Simulation summary

[HSE06-D3(BJ)] α-cristobalite SiO2(101) with 4.9 NH2 per nm², band of the Si-N stretch of NH2 bonded to Si (mixed with the motion of the slab's own bonds; 4 modes per cell) at the reacting site after the step N-H* + HfCl4 → N-HfCl3* + HCl, 1.6 nm² cell (remark: not checked against measurements; one of several forms of this termination; the product may have lower forms): surface-normal component of the infrared intensity per cell = 43 km/mol
[rev-vdW-DF2] β-Si3N4(0001) with 6.0 NH2/nm² and 6.0 NH/nm², band of the scissor of NH2 bonded to Si (4 modes per cell) at the reacting site before the step N-H* + HfCl4 → N-HfCl3* + HCl, 1.5 nm² surface cell (remark: not checked against measurements): surface-normal component of the infrared intensity per cell = 120 km/mol
[rev-vdW-DF2] Si(001)-2×1 surface without adsorbates, band of the symmetric N-H stretch of NH2 bonded to Si (one mode per cell) at the reacting site after the step NH3(g) → NH2* + H* (at the two atoms of one dimer (bare Si and bare Si)), 2.4 nm² surface cell (remark: not checked against measurements; the product may have lower forms): surface-normal component of the infrared intensity per cell = 5.5 km/mol
[DFT-PBEsol] bare Mo(110), band of the antisymmetric deformation of CH3 bonded to C (4 modes per cell) at the reacting site after the step Ru(dmbd)(CO)3 → Ru(dmbd)(CO)2* + CO* (dmbd = 2,3-dimethylbutadiene), 1.1 nm² cell (remark: not checked against measurements; the product may have lower forms): surface-normal component of the infrared intensity per cell = 12 km/mol
[r²SCAN+rVV10] hydroxylated monoclinic HfO2(001) (bridging OH density 7.6 nm⁻²), band of the antisymmetric Hf-O stretch of O bonded to three Hf (mixed with the bend of OH bonded to three Hf; antisymmetric Hf-O stretch of OH bonded to two Hf; the 2nd highest in wavenumber of 3 such; one mode per cell) at the reacting site after the step O-H* + HfCl4 → O-HfCl3* + HCl, 1.1 nm² surface cell (remark: not checked against measurements; the product may have lower forms; less sure, as it couples to atoms that were held): surface-normal component of the infrared intensity per cell = 3.4 km/mol
[r²SCAN+rVV10] hydroxyl-terminated α-Al2O3(0001) (15.3 μ-OH/nm²), band of the antisymmetric Al-C stretch of CH3 bonded to Al (the lower in wavenumber of 2 such; 2 modes per cell) at the reacting site after the step O-SiMe3* + Al2Me6 → O-Al2Me5* + SiMe4 (earlier: SiMe3(NMe2) binds at O-H and loses NMe2 as HNMe2), 1.4 nm² surface cell (remark: not checked against measurements; the product may have lower forms; less sure, as it couples to atoms that were held): surface-normal component of the infrared intensity per cell = 37 km/mol